formula, space group, system, theory, remark, result
borosilicate glass (BSG) with 4 B atoms per 15 Si atoms (Si₃₀B₈O₇₂ cell), -, "reaction B-O + NH3 → B-NH2 + H-O of one molecule with one B-O bond, one bond selected for low E_product, r = 1.37 Å, θ(B–O–B) = 130°, nearest neighbors of attacked B: 3 O, of leaving O: 2 B", PBE0-D3(BJ) on r2SCAN+rVV10 geometries, not checked against measurements; the glass is a bond-switching model, energy of the molecule beside the bond before it reacts (relative to the free gas and the empty glass) -1.05 eV
amorphous In-Ga-Zn-O (In:Ga:Zn = 1:3:2), -, "Ga atom (bonded to 5 O; 3.87 Å from the defect) at interstitial H (charge +1; as a hydroxyl; nearest metals Zn at 2.4 Å, Zn at 2.5 Å, Ga at 2.6 Å, Zn at 2.7 Å and In at 2.7 Å)", r²SCAN, "not checked against measurements; a learned potential made the glass; without the cell's charged background, about 0.2 eV higher per unit of positive charge; with the core hole its sign may differ", initial-state Ga 1s binding-energy shift (relative to its element's mean in the defect-free film) 0.44 eV; initial-state Ga 1s binding-energy shift (relative to the same atom without the defect) 0.25 eV
"silicon (100) surface, 2×1 dimer reconstruction, with one hydrogen atom on each dimer atom", -, "reaction MoO2Br2 → MoOBr2(H)* + O* (in which its Mo-O bond parts, with what it took from the surface in brackets), 1.18 nm² supercell", r2SCAN+rVV10, -, length of the new O-Si bond in the product (shorter of two) 1.64 Å; length of the new O-Si bond in the product (longer of two) 1.65 Å
transition state 1 in the aqueous-phase Si–O scission of the SiO₂ model cluster Si(OSiH₃)₃-OH by NH₃, -, "3 further explicit waters, etchant at 1 mol/L, associative path; at this point: Si-N forms", B3LYP-D4/C-PCM, -, Si-O distance (bond to the leaving group) 1.634 Å; magnitude of the imaginary frequency 100 cm-1; Si-N distance (forming bond) 2.625 Å; angle between the forming bond and the bond to the leaving group 81 degrees
the gas-phase dissociation RuO2I2 → RuO2I + I, -, -, PBE0-D3(BJ)//ωB97X-D3(BJ), not checked against measurements, bond dissociation energy at 0 K 1.63 eV
low-cristobalite SiO₂(101) with 4.9 single silanol groups per square nanometre, -, "reaction O-Hf(NEt2)3* → O-HfH(NEt2)2* + EtN=CHMe (β-hydride elimination; following O-H* + Hf(NEt2)4 → O-Hf(NEt2)3* + HNEt2; the grafted Hf is bonded to one O and one OH of the surface), 1.63 nm² surface cell", rev-vdW-DF2//r2SCAN+rVV10, not checked against measurements, "reaction energy (to the separated products, at the best site found) 1.94 eV"
"F–P bond cleavage in adsorbed PF on Co(0001), leaving F* and P*", -, -, RPBE//rev-vdW-DF2, -, activation barrier from the adsorbed reactant 0.83 eV
isolated neutral Kr–Xe atom pair, -, lowest unrestricted SCF solution located, scalar-relativistic r2SCAN, -, expectation value of S² (0.7 Å apart) 2.00; expectation value of S² (0.8 Å apart) 2.00; expectation value of S² (0.9 Å apart) 2.00; expectation value of S² (1 Å apart) 2.00; expectation value of S² (1.1 Å apart) 2.00; expectation value of S² (1.2 Å apart) 2.00
formation of MoHI(CO)₅ from Mo(CO)₅ and HI by gas-phase oxidative addition, -, -, transition-state theory with Eckart tunneling on r2SCAN-D4//ωB97X-D3(BJ), "the same calculation in ωB97M-V missed its lab check on rates; in ωB97M-V at 300 °C it's limited by collisions, so only an upper bound; part of the path wasn't followed, so the barrier may be higher; one step's saddle wasn't found in DFT; overstated, as the saddle lies below the reactants; may be far slower at low pressure", "log10 of the rate constant in cm³ molecule⁻¹ s⁻¹ (100 °C, high-pressure limit) -9.6; log10 of the rate constant in cm³ molecule⁻¹ s⁻¹ (200 °C, high-pressure limit) -9.6; log10 of the rate constant in cm³ molecule⁻¹ s⁻¹ (300 °C, high-pressure limit) -9.5; log10 of the rate constant in cm³ molecule⁻¹ s⁻¹ (400 °C, high-pressure limit) -9.5"
SiBr₄ adsorbed on the Si-terminated Mo₃Si(110) surface, -, -, r2SCAN+rVV10//rev-vdW-DF2, the same calculation in rev-vdW-DF2 missed its lab check, "adsorption energy (negative if bound) -0.67 eV; formation energy (against HBr(g), SiH4(g) and H2(g)) -3.80 eV"
homogeneous gas reaction in which AlH(CH₃)₂ and SiH₂Cl₂ swap ligands to yield AlH(CH₃)Cl and SiH₂ClCH₃, -, -, ωB97X-D3(BJ), -, Al-Cl distance (new bond in the first product) 2.10 Å; Al-Cl Mayer bond order (new bond in the first product) 1.16; Hirshfeld charge on the Al in the first product 0.55 e; Si-C distance (new bond in the second product) 1.86 Å; Si-C Mayer bond order (new bond in the second product) 1.13; Hirshfeld charge on the Si in the second product 0.35 e
isolated neutral Zr–Te atom pair, -, "energies in the center-of-mass system, collision at zero impact parameter, lowest state found", scalar-relativistic MP2, not checked against measurements, distance of closest approach (at 1000 eV) 0.704 Å; distance of closest approach (at 3000 eV) 0.4998 Å
amorphous In-Ga-Zn-O (In:Ga:Zn = 2:1:2), -, "O atom (bonded to 2 In and 2 Zn; 3.20 Å from the defect) at interstitial H (charge +1; as a hydroxyl; nearest metals Zn at 2.5 Å, Zn at 2.5 Å, Zn at 2.5 Å, In at 2.6 Å and In at 2.7 Å)", LAK on r2SCAN geometries, such values missed their lab check; a learned potential made the glass; the structure isn't a minimum in HSE06, quadrupole coupling C_Q of ¹⁷O -1.41 MHz
hcp Re, P6₃/mmc, r2SCAN-relaxed structure, GGA-PBEsol, the lattice has imaginary phonons at 295 K in one or more functionals, ballistic conductance per area (across the (0001) plane) 1.53 ×10¹⁵ S/m²; ballistic conductance per area (across the (10-10) plane) 1.14 ×10¹⁵ S/m²; ballistic conductance per area (across the (11-20) plane) 1.14 ×10¹⁵ S/m²; ballistic conductance per area (across the (10-11) plane) 1.24 ×10¹⁵ S/m²
CoSi2, Fm-3m, "slip by [100] on (001), between atomic planes 1.36 Å apart, under 2% compressive biaxial strain in the plane", RPBE on r2SCAN geometries, not checked against measurements, unstable stacking fault energy (relaxed only along the normal) 1864 mJ/m²
cubic SrTiO₃, -, "silicon interstitial, at the chemical-potential limit giving the lowest formation energy, Δμ(Si) = -0.34 eV (elemental reference)", r2SCAN with HSE06 band edges + a hydrogenic model with r2SCAN's band mass, a lower state may be missing; not checked against measurements, formation energy with Fermi level at valence band top (charge +3) -4.80 eV; formation energy with Fermi level at valence band top (charge +2) -1.48 eV; formation energy with Fermi level at valence band top (charge +1) 1.85 eV; formation energy with Fermi level at valence band top (charge 0) 5.18 eV
clean platinum (111) surface, -, "reaction [C6H6N]H* + HfCl4 → [C6H6N]HfCl3* + HCl at a full inhibitor layer of aniline (bound by aniline → aniline*; 1.8 per nm²), 1.67 nm² supercell", optB88-vdW//r2SCAN+rVV10, not checked against measurements, reaction energy (from the separated reactants to the separated products) 0.74 eV
adsorbate-free Ir(111), -, "surface Ir atom (bonded to 9 Ir, and to N of the adsorbate; 0.2 Å above the adsorbate-free surface's top heavy atom) beside reacted ZrCp(NMe2)3 (split into C9H17N2Zr (on Ir) and C2H6N (on Ir)), surface coverage 0.98 nm⁻²", r2SCAN ΔSCF on r2SCAN+rVV10 geometries, "its lab check passed, but had no case like this; other products may be lower", "core-level Ir 4f7/2 binding energy (from the Fermi level, calibrated to one measured line) 60.92 eV; core-level Ir 4f7/2 binding-energy shift (relative to the substrate's own line) 0.11 eV; initial-state part of the Ir 4f7/2 shift (relative to the substrate's own line) 0.03 eV; final-state (screening) part of the Ir 4f7/2 shift (relative to the substrate's own line) 0.08 eV"
MoH2Cp2 adsorbed on Mo(110) precovered with 11.4 NH per nm², -, surface cell area 1.75 nm², rev-vdW-DF2, this method missed its lab check on clean surfaces; it may split as it lands; an adsorbed state may be short-lived; it binds differently on the clean surface, change in adsorption energy from the clean surface (positive if weaker) 2.19 eV
ZnInGaO₄, R3m, "substitutional germanium on the gallium site, ordered approximant, net defect charge +1 e", GGA-PBEsol, -, on-site force constant of Ge (softest direction) 24.2 eV/Å²; on-site force constant of Ge (intermediate direction) 29.9 eV/Å²; on-site force constant of Ge (stiffest direction) 29.9 eV/Å²
single O dopant replacing a host atom 2.2 Å under the Ti(0001) surface, -, structural relaxation displaces oxygen from the site, BEEF-vdW on rescaled rev-vdW-DF2 geometries, "the same calculation in rev-vdW-DF2 missed its lab check on pure metals; magnetic, but relaxed without spin; a whole plane shifted sideways, so it may depend on the slab's size; metastable, as a structure with a displaced host atom lies over 1 eV lower", "substitution energy (O taken from gaseous H2O minus H2, Ti returned to solid Ti) -0.93 eV; segregation energy (from the like site 4.5 Å deep, negative if this site is favored) 0.10 eV"
electron-impact cracking of GeHI₃ gas to GeHI₂⁺ + I + 2e⁻, -, -, B2GP-PLYP-D3(BJ)//ωB97X-D3(BJ), not checked against measurements, thermochemical threshold energy at 0 K 10.08 eV
gaseous WI3⁺, -, "triplet, cation of: tungsten triiodide", ωB97M-V//ωB97X-D3(BJ), "the singlet is spin-contaminated, so the true gap may differ much; a ground state's spin is unsure", electronic energy of the singlet relative to the triplet 0.13 eV
Ta₂N, P-31m, cobalt interstitial, r²SCAN, not checked against measurements, solution energy (against bulk Co) 3.75 eV